## V,N-codoped t-Hf₀.₅Zr₀.₅O₂ (P42/nmc) with 12.5% V on the cation sublattice and 6.25% N on the anion sublattice, stress-free, one quasi-random Hf14Zr14V4O60N4 cell
HSE06 on r2SCAN+rVV10 geometries results
remark: not checked against measurements; the tetragonal cell is distorted, and is tetragonal only on average
highest filled level relative to the polar Pca21 phase's (aligned at the anions): 0.02 eV
lowest empty level relative to the polar Pca21 phase's (aligned at the anions): -0.03 eV